According to DFT-r2SCAN, Pd_ad on Pd-terminated Pd$_{2}$Si(11$\bar{2}$0) (Fe$_{2}$P type) (without reconstruction, thermodynamically most stable termination) (remark: not checked against measurements; the vibrations may not be converged with the k-points; this ideal face wouldn't be stable in equilibrium; the crystal distorts easily, so it may depend on the cell; may be far off, as the crystal is nearly unstable; an unusually small prefactor, for which the harmonic approximation is untested) has a Vineyard attempt frequency (along [001]) of 0.011 THz.